Computed values

PBE0-D3(BJ) gives the gas-phase reaction Fe(allyl)2 → Fe(allyl) + allyl a shortest Fe–C bond distance to the departing ligand in the reactant of 2.005 Å, a largest Fe-C separation between the centre and the leaving ligand in the reactant of 2.049 Å, a summed Wiberg-Mayer bond order to the departing ligand of 1.17, an atoms-in-molecules (AIM) charge on the leaving ligand in the reactant of -0.44 e and an electronic dissociation energy with fragments kept at their geometries in the reactant of 379 kJ mol⁻¹.
PBE0-D3(BJ) predicts that the gas-phase reaction Fe(chd)(CO)3 → Fe(CO)3 + chd (chd: 1,3-cyclohexadiene) has a shortest Fe–C bond distance to the departing ligand in the reactant of 2.032 Å, a largest Fe-C separation between the centre and the leaving ligand in the reactant of 2.087 Å, a summed Wiberg-Mayer bond order to the departing ligand of 1.46, an atoms-in-molecules (AIM) charge on the leaving ligand in the reactant of -0.23 e and an electronic dissociation energy with fragments kept at their geometries in the reactant of 435 kJ mol⁻¹.
PBE0-D3(BJ) gives the gas-phase reaction FeCpEt(CO)2 → FeEt(CO)2 + Cp a shortest Fe–C bond distance to the departing ligand in the reactant of 2.093 Å, a largest Fe-C separation between the centre and the leaving ligand in the reactant of 2.101 Å, a summed Wiberg-Mayer bond order to the departing ligand of 1.22, an atoms-in-molecules (AIM) charge on the leaving ligand in the reactant of -0.23 e and an electronic dissociation energy with fragments kept at their geometries in the reactant of 491 kJ mol⁻¹.